Computed values

Task: estimate the hybrid DFT (HSE06) result for Zr₅VC₂N₄ in P6̄m2, no. 187.
Answer: computed E_gap 0.00 eV